RbSbS2 (C2/c) by r2SCAN+rVV10 -> shear modulus 6 GPa, Young's modulus 16.3 GPa
In3GaS4 (Pm) by r2SCAN+rVV10 -> shear modulus 23 GPa, Young's modulus 57 GPa
Y2HfN3 (C2/m) by r²SCAN -> shear modulus 151 GPa, Young's modulus 364 GPa
ThMgAsN (P3m1) by r²SCAN -> shear modulus 51 GPa, Young's modulus 130 GPa